HSE06 on r2SCAN geometries predicts that an O atom (bonded to 2 Ga and 1 Zn; 3.53 Å from the defect) at interstitial H (charge -1; as a hydroxyl; nearest metals Ga at 2.4 Å, Zn at 2.4 Å, Zn at 2.5 Å, Ga at 3.0 Å and Ga at 3.4 Å) in amorphous gallium-zinc oxide (2:1 Ga:Zn) (remark: such values missed their lab check; a learned potential made the glass; metals trap two of the electrons; includes a lasting rearrangement of the glass) has a quadrupole coupling C_Q of ¹⁷O of 6.29 MHz.
r2SCAN+rVV10 gives monolayer GaInTe3 in the α-In2Se3 structure with atomic sequence Te–Ga–Te–In–Te from bottom to top (the polar form is the one with its fourfold metal below, lowest form kept from a search in a 3×1 cell, on the polar form's lattice, space group P1) (remark: not checked against measurements; the gap closes away from the polar form, so it's sensitive to the k-mesh; only roughly relaxed, and may have returned to the polar or another known form) an energy relative to the polar form of 72.00 meV per 5-atom cell.